Calculated properties

formula	symmetry	theory	surface energy per unit area [J/m^2]
CsAgI2(201)	C2/c, monoclinic	r2SCAN meta-GGA	0.11